First-principles data

crystal, symmetry, system, functional, remark, result
tin diselenide, R-3m, "2D sheet, 3 layers thick", r2SCAN, -, ionization potential 6.32 eV
PtAu, R-3m, "point defect Ni_Pt, substitution level 1/16", LDA, doubtful: it includes the strain energy of another functional's geometry, substitution energy 0.29 eV
Sc2ZrPd3, P4/mmm, -, PBEsol, -, volume 17.5 Å³ per atom
TiMoC (11-20), R3m, 9.1 Å thin film, PBEsol, -, work function 3.42 eV
MgPb2S2Se, P3m1, "Cl substituting for Se, 1 in 4", HSE06, doubtful, net spin moment of the cell 0.250 μB; largest spin moment on one atom 0.012 μB
gadolinium ditelluride (100), P4/nmm, 8.8 Å thin film, PBEsol+SOC, -, calculated band gap 0.30 eV
InAl5As6, R3, "point defect V_As[0] (site 3 of 4), 24 atoms/cell", r2SCAN, doubtful, net spin moment of the cell 1.017 μB
RhPtAl2, Cmmm, -, r2SCAN, -, density of states within about 0.4 eV of the Fermi level 0.302 states/eV per atom
Hf4SiN2, Cmcm, "point defect Ge_Si, substitution level 1/4", MACE-MPA-0 (machine-learned potential), -, substitution energy 0.22 eV
In4PAs3 (100), Pmn2_1, 8.5 Å thin film, HSE06, -, calculated band gap 1.59 eV
RuCoNiAl, I-4m2, -, MACE-MPA-0 (machine-learned potential), -, lowest optical phonon at the zone centre (negative if imaginary) 130.9 cm⁻¹
Sc4BBrCl4 (010), C2/m, 5.3 Å thin film, PET-OMAD-S (machine-learned potential), -, surface energy 0.97 J/m²
Ta3WSe8, Cm, "2D sheet, 2 layers thick", HISS, -, density of states within about 0.2 eV of the Fermi level 0.309 states/eV per atom
CrPd6In, P4/mmm, "point defect Pd_In[0], 32 atoms/cell", HSE06, -, density of states within about 0.4 eV of the Fermi level 0.533 states/eV per atom; spin polarisation near the Fermi level -21.08 %; net spin moment of the cell 2.052 μB; largest spin moment on one atom 3.591 μB
uranium oxytelluride, P4/nmm, "point defect V_O[0], 24 atoms/cell", PBEsol, -, density of states within about 0.4 eV of the Fermi level 1.791 states/eV per atom; spin polarisation near the Fermi level 90.12 %; net spin moment of the cell 17.82 μB; largest spin moment on one atom 1.726 μB
K2HOCl, P21/m, "(010) surface, 8.3 Å film", HSE06, -, distance between the film's outermost nuclei 7.785 Å; shortest distance between two atoms 0.958 Å